AlScF₆ (space group Fm-3m) (at the lattice parameters of YAlF₆) was studied in PBEsol, where its ε(0) equals 8.6.